Computed values

A neutral vacancy on the Hf sublattice (15-fold site) in Sn2AlHf5 in C2/c, #15 (supercell size: 32 atoms) was studied in optB86b-vdW, where its N(E) within ~0.4 eV of EF equals 0.854 states/eV per atom.

Ir replacing Rh in RhNbZr2 in P4/mmm, #123 (1-in-8 replacement) was studied in PET-OMat-S (machine-learned potential), where its substitution energy E_sub equals -0.19 eV.

A (11-20)-oriented surface of Ge5S2Se2Te in R3m, #160 (thickness t = 7.8 Å) was studied in DFT-LDA, where its ionization potential (IP) equals 5.11 eV.

Neutral Cu on the S site in Bi2Cu2LaS2O4 in I4/mmm, #139 (supercell size: 33 atoms) was studied in DFT-LDA, where its N(E) within ~0.4 eV of EF equals 0.322 states/eV per atom.

Within hybrid DFT (HSE06), Al2La3I2 in P-1, #2 is found to have a N(E) within ~0.4 eV of EF of 0.461 states/eV per atom.

Within hybrid DFT (HSE06), the (11-20) surface of Ni3C in P6322 (9.0 Å film) (remark: doubtful: it includes the strain energy of another functional's geometry) is found to have a surface energy γ of 2.31 J/m2.

Nb replacing vanadium in Cu3Pd4V in Pmma, #51 (1-in-4 replacement) was studied in DFT (r2SCAN) (remark: doubtful: the cells may be in different spin or electronic states, so their differences needn't come from the stated change), where its substitution energy E_sub equals -0.96 eV.

Within DFT (r2SCAN), Hf replacing Ba in Ti2LaBaO6 in P4/mmm, #123 (1-in-4 replacement) is found to have a substitution energy E_sub of 5.10 eV.

A (100)-oriented surface of ordered Hf0.8Ti0.2C in I4/m, #87 (thickness t = 10.8 Å) was studied in rev-vdW-DF2, where its work function Φ equals 4.09 eV.

Within vdW-DF2, 3R-tantalum diselenide in R3m, #160 is found to have a N(E) within ~0.4 eV of EF of 0.726 states/eV per atom.

Hf substituting for Ti (next to 4 Co, 6 Ti and 4 W) in Ti4WCo3 in P4/mmm (1 in 16) was studied in hybrid DFT (HSE06), where its substitution energy E_sub equals 0.52 eV.

Neutral Rh on the Al site (8-fold site) in Al4NiRh3 in P4/mmm, #123 (supercell size: 32 atoms) was studied in DFT-LDA, where its N(E) within ~0.4 eV of EF equals 0.475 states/eV per atom.

Within PET-OMAD-S (machine-learned potential), a (10-10)-oriented surface of CuS2 (copper disulfide) in R-3m, #166 (thickness t = 8.4 Å) (remark: doubtful: the cells may differ in a second way, such as a distortion that only some of them made, so their differences needn't come from the stated change) is found to have a surface energy γ of 0.43 J/m2.

Al5Ga2N7 in C2/m, #12 was studied in DFT (r2SCAN), where its a equals 9.152 Å, its lattice parameter b equals 4.090 Å and its unit-cell edge length c equals 6.476 Å.

AlAgYLa in F-43m, #216 was studied in DFT (r2SCAN), where its calculated band-gap energy equals 0.00 eV.

Within AM05, Pd2SnTe3Se3 in Cm is found to have a N(E) within ~0.4 eV of EF of 0.468 states/eV per atom.